Calculated properties

With r²SCAN, of the electrons alone, at long wavelengths, we obtain for NaAuS2 (space group Amm2) a birefringence of 1.313.